SrCaPd2Au8 (Imm2); PET-OMat-S (machine-learned potential); formation energy per atom -0.50 eV/atom
Hf3ZrNb2N6 (P-6m2, No. 187); DFT (PBEsol); formation energy per atom -1.65 eV/atom
ZnSn2 (Fm-3m); r²SCAN+rVV10; formation energy per atom 0.13 eV/atom
Ga7P2As5 (R3m, No. 160); vdW-DF-cx (remark: doubtful: it includes the strain energy of another functional's geometry); formation energy per atom -0.33 eV/atom
Ti3VC3N (R3m); HSE06 hybrid DFT (remark: doubtful: it includes the strain energy of another functional's geometry); formation energy per atom -1.15 eV/atom
Au3PO4 (P-3m1); r²SCAN+D3(BJ); formation energy per atom -0.80 eV/atom
CsTl2I3 (P-3m1); WC; formation energy per atom -1.04 eV/atom
VAu (P4/nmm, No. 129); DFT (PBEsol); formation energy per atom -0.02 eV/atom